First-principles data

When one H2O molecule in a-SiO₂ with OH:Si = 1:6 (Si₃₆O₇₅H₆ cell) is calculated with r2SCAN on r2SCAN+rVV10 geometries (remark: not checked against measurements; the glass is a bond-switching model; in some cells a lower path may be missing), the median activation energy of permeability for 5 model cells (peak of the lowest-barrier path across the glass, gas-phase reference) is 0.29 eV and the migration barrier from the lowest-energy site to the highest saddle point on the most favorable path through the glass, median across 5 simulation cells is 0.87 eV. When one Kr atom in amorphous hydrogenated silicon nitride (SiN:H) with 20 atomic percent hydrogen (simulation cell Si₄₄N₆₂H₂₆) (at one cell's bottleneck, in a ring of 8 Si and 8 N atoms, centred 1.32 Å from the nearest atom of the undisturbed glass, closest contact Kr to H 2.33 Å) is calculated with rev-vdW-DF2 on r2SCAN+rVV10 geometries (remark: not checked against measurements; the glass is a bond-switching model), the permeation activation energy EP (maximum along the most favorable pathway through the glass, measured from the free gas) is 3.67 eV and the percolation barrier for diffusion through the glass, measured from the deepest site is 3.14 eV. When one HCl molecule in glassy SiO₂ (at one cell's bottleneck, in a ring of 7 Si and 7 O atoms, centred 2.22 Å from the nearest atom of the undisturbed glass, closest contact H to O 2.04 Å) is calculated with r2SCAN+rVV10 (remark: not checked against measurements; a learned potential made the glass), the permeation activation energy EP (maximum along the most favorable pathway through the glass, measured from the free gas) is 1.32 eV, the percolation barrier for diffusion through the glass, measured from the deepest site is 1.78 eV and the change in the permeation barrier due to zero-point motion is 0.09 eV. When one N2 molecule in Si₂₈B₂₄N₅₄C₈H₁₀ model of amorphous SiBCN with 8 at.% hydrogen (at one cell's bottleneck, in a ring of 5 Si, 2 B and 7 N atoms, centred 1.59 Å from the nearest atom of the undisturbed glass, closest contact N to H 1.93 Å) is calculated with PBE0-D3(BJ) on r2SCAN+rVV10 geometries (remark: not checked against measurements; the glass is a bond-switching model; for the intact gas, which may also react with the glass), the permeation activation energy EP (maximum along the most favorable pathway through the glass, measured from the free gas) is 1.23 eV and the percolation barrier for diffusion through the glass, measured from the deepest site is 1.60 eV. When one N2 molecule in hydrogenated amorphous SiCN with 21 atomic percent hydrogen (simulated as Si₄₆N₃₂C₂₆H₂₈) is calculated with PBE0-D3(BJ) on r2SCAN+rVV10 geometries (remark: not checked against measurements; the glass is a bond-switching model; for the intact gas, which may also react with the glass; may be too low, as a cell with no path isn't counted; in some cells the gas only turns or shifts at the saddle, or the gas is partly an ion, which semilocal DFT favours, or the top is approximate, as no saddle converged), the median activation energy of permeability for 4 model cells (peak of the lowest-barrier path across the glass, gas-phase reference) is 1.89 eV. We ran r2SCAN on r2SCAN+rVV10 geometries on one triplet O2 molecule in amorphous phosphosilicate with a 1:8 phosphorus-to-silicon atom ratio (represented by Si₃₂P₄O₇₄) (at one cell's bottleneck, centred 2.11 Å from the nearest atom of the undisturbed glass, closest contact O to O 2.49 Å) (remark: not checked against measurements; the glass is a bond-switching model; the search can miss sites where the gas takes an electron or reacts) and found that its permeation activation energy EP (maximum along the most favorable pathway through the glass, measured from the free gas) is 0.77 eV and its percolation barrier for diffusion through the glass, measured from the deepest site is 0.87 eV. When one CO2 molecule in hydrogenated amorphous silicon carbide (a-SiC:H, 42 at.% H, Si₄₀C₄₄H₆₀ cell) (at one cell's bottleneck, centred 1.55 Å from the nearest atom of the undisturbed glass, closest contact O to H 1.92 Å) is calculated with rev-vdW-DF2 on r2SCAN+rVV10 geometries (remark: not checked against measurements; the glass is a bond-switching model; for the intact gas, which may also react with the glass), the permeation activation energy EP (maximum along the most favorable pathway through the glass, measured from the free gas) is 2.33 eV and the percolation barrier for diffusion through the glass, measured from the deepest site is 1.69 eV. When one CH4 molecule in Si₄₀O₄₀N₁₈C₁₀H₁₄ model of amorphous SiOCN with 11 at.% hydrogen (at one cell's bottleneck, in a ring of 8 Si, 1 C, 2 N and 5 O atoms, centred 2.04 Å from the nearest atom of the undisturbed glass, closest contact H to H 1.89 Å) is calculated with r2SCAN on r2SCAN+rVV10 geometries (remark: not checked against measurements; the glass is a bond-switching model), the permeation activation energy EP (maximum along the most favorable pathway through the glass, measured from the free gas) is 0.82 eV and the percolation barrier for diffusion through the glass, measured from the deepest site is 0.88 eV. We ran rev-vdW-DF2 on r2SCAN+rVV10 geometries on one N2 molecule in hydrogenated amorphous SiCN with 39 atomic percent hydrogen (simulated as Si₃₆N₂₂C₂₈H₅₄) (at one cell's bottleneck, centred 1.94 Å from the nearest atom of the undisturbed glass, closest contact N to H 2.20 Å) (remark: not checked against measurements; the glass is a bond-switching model; a lower path may be missing) and found that its permeation activation energy EP (maximum along the most favorable pathway through the glass, measured from the free gas) is 0.58 eV and its percolation barrier for diffusion through the glass, measured from the deepest site is 0.70 eV. When one NH3 molecule in amorphous Si4O5N2 (at one cell's bottleneck, in a ring of 8 Si, 4 N and 4 O atoms, centred 1.95 Å from the nearest atom of the undisturbed glass, closest contact H to O 2.32 Å) is calculated with PBE0-D3(BJ) on r2SCAN+rVV10 geometries (remark: not checked against measurements; a learned potential made the glass), the permeation activation energy EP (maximum along the most favorable pathway through the glass, measured from the free gas) is 0.61 eV and the percolation barrier for diffusion through the glass, measured from the deepest site is 2.61 eV. When one CO2 molecule in carbon-doped oxide (SiCOH) with one CH3 for every three Si (amorphous Si₃₀C₁₀O₅₅H₃₀ model) (at one cell's bottleneck, centred 2.36 Å from the nearest atom of the undisturbed glass, closest contact O to H 2.35 Å) is calculated with r2SCAN on r2SCAN+rVV10 geometries (remark: not checked against measurements; the glass is a bond-switching model; one of the path's saddles is unconfirmed, so the barrier may be too low), the permeation activation energy EP (maximum along the most favorable pathway through the glass, measured from the free gas) is 0.73 eV and the percolation barrier for diffusion through the glass, measured from the deepest site is 0.89 eV. When one CH4 molecule in organosilicate glass (SiCOH) with one methyl group to each Si (modelled as Si22C22O33H66) (at one cell's bottleneck, centred 1.79 Å from the nearest atom of the undisturbed glass, closest contact H to O 2.25 Å) is calculated with rev-vdW-DF2 on r2SCAN+rVV10 geometries (remark: not checked against measurements; the glass is a bond-switching model; one of the path's saddles is unconfirmed, so the barrier may be too low; a lower path may be missing), the permeation activation energy EP (maximum along the most favorable pathway through the glass, measured from the free gas) is 0.43 eV and the percolation barrier for diffusion through the glass, measured from the deepest site is 0.73 eV. When one He atom in amorphous GeS2 (at one cell's bottleneck, centred 2.38 Å from the nearest atom of the undisturbed glass, closest contact He to S 2.63 Å) is calculated with r2SCAN+rVV10 (remark: not checked against measurements; a learned potential made the glass; a lower path may be missing), the permeation activation energy EP (maximum along the most favorable pathway through the glass, measured from the free gas) is 0.21 eV, the percolation barrier for diffusion through the glass, measured from the deepest site is 0.21 eV and the change in the permeation barrier due to zero-point motion is 0.03 eV. We ran PBE0-D3(BJ) on r2SCAN+rVV10 geometries on one Cl2 molecule in carbon-doped oxide (SiCOH) with two CH3 for every three Si (amorphous Si₂₇C₁₈O₄₅H₅₄ model) (at one cell's bottleneck, centred 1.57 Å from the nearest atom of the undisturbed glass, closest contact Cl to H 2.40 Å) (remark: not checked against measurements; the glass is a bond-switching model; for the intact gas, which may also react with the glass) and found that its permeation activation energy EP (maximum along the most favorable pathway through the glass, measured from the free gas) is 0.38 eV and its percolation barrier for diffusion through the glass, measured from the deepest site is 0.79 eV. We ran rev-vdW-DF2 on r2SCAN+rVV10 geometries on one Xe atom in hybrid organosilica glass (SiCOH) with CH₂ substituted for one in four bridging oxygens (simulation cell Si₃₂C₁₆O₄₈H₃₂) (at one cell's bottleneck, in a ring of 8 Si, 2 C and 6 O atoms, centred 1.61 Å from the nearest atom of the undisturbed glass, closest contact Xe to O 2.93 Å) (remark: not checked against measurements; the glass is a bond-switching model) and found that its permeation activation energy EP (maximum along the most favorable pathway through the glass, measured from the free gas) is 1.56 eV and its percolation barrier for diffusion through the glass, measured from the deepest site is 1.70 eV. When one H2O molecule in glassy TiO₂ (at one cell's bottleneck, centred 1.59 Å from the nearest atom of the undisturbed glass, closest contact H to O 1.38 Å) is calculated with PBE0-D3(BJ) on r2SCAN+rVV10 geometries (remark: not checked against measurements; a learned potential made the glass; bonds of the glass change; for the intact gas, which may also react with the glass; the gas reacts beyond the saddle; a lower path may be missing), the permeation activation energy EP (maximum along the most favorable pathway through the glass, measured from the free gas) is 2.12 eV and the percolation barrier for diffusion through the glass, measured from the deepest site is 3.01 eV. We ran r2SCAN on r2SCAN+rVV10 geometries on one Ne atom in borophosphosilicate glass with three B and two P to 14 Si (modelled as Si28B6P4O75) (at one cell's bottleneck, in a ring of 4 Si, 1 B, 2 P and 7 O atoms, centred 2.02 Å from the nearest atom of the undisturbed glass, closest contact Ne to O 2.41 Å) (remark: not checked against measurements; the glass is a bond-switching model; the top is approximate, as no saddle converged) and found that its permeation activation energy EP (maximum along the most favorable pathway through the glass, measured from the free gas) is 0.60 eV and its percolation barrier for diffusion through the glass, measured from the deepest site is 0.67 eV. We ran rev-vdW-DF2 on r2SCAN+rVV10 geometries on one H2 molecule in a-SiOₓ (x = 1.5, Si₄₄O₆₆ model) (at one cell's bottleneck, in a ring of 8 Si and 6 O atoms, centred 2.05 Å from the nearest atom of the undisturbed glass, closest contact H to O 2.05 Å) (remark: not checked against measurements; the glass is a bond-switching model) and found that its permeation activation energy EP (maximum along the most favorable pathway through the glass, measured from the free gas) is 0.58 eV and its percolation barrier for diffusion through the glass, measured from the deepest site is 0.72 eV. When one H2 molecule in amorphous Al2SiO5 (at one cell's bottleneck, in a ring of 4 Al, 4 Si and 8 O atoms, centred 1.62 Å from the nearest atom of the undisturbed glass, closest contact H to O 1.94 Å) is calculated with r2SCAN+rVV10 (remark: not checked against measurements; a learned potential made the glass), the permeation activation energy EP (maximum along the most favorable pathway through the glass, measured from the free gas) is 1.28 eV, the percolation barrier for diffusion through the glass, measured from the deepest site is 1.41 eV and the change in the permeation barrier due to zero-point motion is 0.16 eV. When one Ne atom in amorphous SiOC (9 at.% C, no H, modeled as Si₄₂C₁₀O₆₄) (at one cell's bottleneck, in a ring of 14 Si, 1 C and 13 O atoms, centred 2.97 Å from the nearest atom of the undisturbed glass, closest contact Ne to O 2.97 Å) is calculated with PBE0-D3(BJ) on r2SCAN+rVV10 geometries (remark: not checked against measurements; the glass is a bond-switching model; the top is approximate, as no saddle converged), the permeation activation energy EP (maximum along the most favorable pathway through the glass, measured from the free gas) is -0.05 eV and the percolation barrier for diffusion through the glass, measured from the deepest site is 0.02 eV. When one Kr atom in glassy AlN (at one cell's bottleneck, in a ring of 5 Al and 5 N atoms, centred 1.48 Å from the nearest atom of the undisturbed glass, closest contact Kr to Al 2.50 Å) is calculated with rev-vdW-DF2 on r2SCAN+rVV10 geometries (remark: not checked against measurements; a learned potential made the glass; bonds of the glass change; a lower path may be missing), the permeation activation energy EP (maximum along the most favorable pathway through the glass, measured from the free gas) is 8.45 eV and the percolation barrier for diffusion through the glass, measured from the deepest site is 5.96 eV.